First-principles data

H-terminated Ge(111) (one H per top Ge atom) with 2.4 H per nm² replaced by I, reaction H(surface) + 1/2 I2(g) → I(surface) + 1/2 H2(g), surface unit cell of 1.25 nm²
functional: rev-vdW-DF2//r2SCAN+rVV10
remark: r2SCAN+rVV10 missed its lab check on metals
integral reaction energy at this coverage, averaged from zero coverage: -1.09 eV